DFT results

r2SCAN meta-GGA predicts that the (001) surface plane of LiTiSi₂O₆ clinopyroxene (C2/c) (t_film = 9.9 Å) has an ionization potential (IP) of 5.84 eV. HSE12+SOC gives the (110) surface plane of Au1 C2 Rb1 (P4/mmm) (t_film = 12.6 Å) an ionization potential (IP) of 5.41 eV. DFT (PBEsol) gives the (010) surface plane of Al1 As1 Ga3 P3 (Pmm2) (t_film = 9.7 Å) an ionization potential (IP) of 5.27 eV. DFT (PBEsol) gives the (110) surface plane of As1 Ga1 In1 Sb1 (P222₁) (t_film = 17.3 Å) an ionization potential (IP) of 4.64 eV. DFT-LDA predicts that the (100) surface plane of N2 Sr1 Ti1 (P4/nmm) (t_film = 17.3 Å) has an ionization potential (IP) of 3.78 eV. HSE06 hybrid DFT gives the point defect As_{P} in a sheet of Cl2 P1 Rh1 (1/9 substitution) (remark: doubtful) an ionization potential (IP) of 7.74 eV. DFT (PBEsol) gives the (112̄0) surface plane of Al1 In1 P1 Sb1 (P3m1) (t_film = 8.5 Å) an ionization potential (IP) of 5.00 eV. HISS predicts that the (010) surface plane of Au1 Cd1 K1 S2 (P2/c) (t_film = 10.7 Å) has an ionization potential (IP) of 5.85 eV.